Formula  System  Theory  Remark  Result
NH3 adsorbate on a fluorinated anatase TiO2(101) slab with 5.2 nm⁻² terminal F and 5.2 nm⁻² bridging F  coverage 0.86 × 10¹⁴ cm⁻², molecular state  r²SCAN+rVV10  -  closest bonding distance of adsorbate N to surface Ti 2.24 angstrom; shortest donor-H-to-acceptor distance in N-H···F hydrogen bonds from the adsorbate 2.12 angstrom; maximum adsorption-induced N–H bond length change 0.004 angstrom
NO adsorbed on bare TiN(111), ending in Ti  coverage 1.08 per nm², intact  vdW-DF2  the program warned about an electronic state  closest bonding distance of adsorbate N to surface Ti 1.95 angstrom
SiH2N(CH3)2 on Si/Ti-terminated Ti5Si3(0001)  -  rev-vdW-DF2  the program warned about an electronic state  shortest interfacial N–Ti bond, adsorbate N to surface Ti 2.35 angstrom; shortest interfacial Si–Ti bond, adsorbate Si to surface Ti 2.50 angstrom; d(C–N) in the adsorbate 1.48 angstrom; d(N–Si) in the adsorbate 1.80 angstrom; d(Si–H) in the adsorbate 1.56 angstrom
SiMe2(NMe2)2 adsorbed on bare Ti(0001)  coverage 0.84 per nm², intact  rev-vdW-DF2  the program warned about an electronic state; at best metastable, as a reacted form is lower in r2SCAN+rVV10  closest bonding distance of adsorbate N to surface Ti 2.30 angstrom
MeNH2 adsorbed on bare C54-TiSi2(001)  coverage 0.64 × 10¹⁴ cm⁻², molecular state  r²SCAN+rVV10  the thin slab distorts; the surface is metastable, as it has a lower form  closest bonding distance of adsorbate N to surface Ti 2.24 angstrom; maximum adsorption-induced C–N bond length change 0.015 angstrom; maximum adsorption-induced N–H bond length change 0.006 angstrom; maximum adsorption-induced C–H bond length change -0.005 angstrom